First-principles data

phosgenite-type Pb2(CO3)Br2 was studied in r2SCAN+rVV10, where its Brillouin figure (n⁷p²/ρv)_max equals 332.7 10⁻⁹ m² s/kg, its pressure coefficient of the mean refractive index equals 15.97 10⁻³ per GPa, its maximum stress-optic coefficient equals 17.8 per TPa and its maximum acousto-optic figure of merit M2 for longitudinal waves equals 21.22 10⁻¹⁵ s³/kg.
Within r2SCAN+rVV10, CsAgCdS2 (Cmme) is found to have a Brillouin figure (n⁷p²/ρv)_max of 927.5 10⁻⁹ m² s/kg, a pressure coefficient of the mean refractive index of 34.44 10⁻³ per GPa, a maximum stress-optic coefficient of 21.85 per TPa and a maximum acousto-optic figure of merit M2 for longitudinal waves of 57.4 10⁻¹⁵ s³/kg.
Within r2SCAN, La2SF4 (R-3m) is found to have a Brillouin figure (n⁷p²/ρv)_max of 46.7 10⁻⁹ m² s/kg, a pressure coefficient of the mean refractive index of 1.97 10⁻³ per GPa, a maximum stress-optic coefficient of 8.9 per TPa and a maximum acousto-optic figure of merit M2 for longitudinal waves of 1.65 10⁻¹⁵ s³/kg.
Within r2SCAN, orthorhombic O3 Rh1 Sm1 (Pnma) is found to have a Brillouin figure (n⁷p²/ρv)_max of 400.9 10⁻⁹ m² s/kg, a pressure coefficient of the mean refractive index of -4.18 10⁻³ per GPa, a maximum stress-optic coefficient of 18.01 per TPa and a maximum acousto-optic figure of merit M2 for longitudinal waves of 21.39 10⁻¹⁵ s³/kg.
orthorhombic Al1 Na3 P2 (Ibam) was studied in r2SCAN+rVV10, where its Brillouin figure (n⁷p²/ρv)_max equals 158.2 10⁻⁹ m² s/kg, its maximum stress-optic coefficient equals 18.7 per TPa and its maximum acousto-optic figure of merit M2 for longitudinal waves equals 5.38 10⁻¹⁵ s³/kg.
Within r2SCAN+rVV10, monoclinic Au2 Ba1 O16 S4 (C2/m) is found to have a Brillouin figure (n⁷p²/ρv)_max of 519.1 10⁻⁹ m² s/kg, a pressure coefficient of the mean refractive index of 27.07 10⁻³ per GPa, a maximum stress-optic coefficient of 22.9 per TPa and a maximum acousto-optic figure of merit M2 for longitudinal waves of 32.72 10⁻¹⁵ s³/kg.
Within r2SCAN+rVV10, SrGeSeS (Cmc21) is found to have a Brillouin figure (n⁷p²/ρv)_max of 26411 10⁻⁹ m² s/kg, a pressure coefficient of the mean refractive index of 73.53 10⁻³ per GPa, a maximum stress-optic coefficient of 105.7 per TPa and a maximum acousto-optic figure of merit M2 for longitudinal waves of 528.91 10⁻¹⁵ s³/kg.
Within r2SCAN+rVV10, tetragonal Cs2 Hg1 O2 (I4/mmm) is found to have a Brillouin figure (n⁷p²/ρv)_max of 284 10⁻⁹ m² s/kg, a pressure coefficient of the mean refractive index of 21.04 10⁻³ per GPa, a maximum stress-optic coefficient of 27.55 per TPa and a maximum acousto-optic figure of merit M2 for longitudinal waves of 31.44 10⁻¹⁵ s³/kg.